Crystal	Space group	Case	Theory	Result
Cd4ZnS5	R3m	under biaxial strain of +0.8% in the (0001) plane	DFT (r2SCAN)	conduction-band effective mass 0.16 m0
MgZnC	P4222	-	hybrid DFT (HSE06)	E_f 0.42 eV/atom
Zr2Co2Sn	P4/mbm	+3% uniaxial strain along [001], other dimensions held	MACE-MPA-0 (machine-learned potential)	ΔE vs. the undeformed cell 7.146 meV per atom; uniaxial stress σ (positive in tension) 4.220 GPa
SeTe	C2/m	under biaxial strain of -2% in the (001) plane	r2SCAN+D3(BJ)	longest Te bond length in the first coordination shell 2.921 Å; (001) out-of-plane strain 2.357 %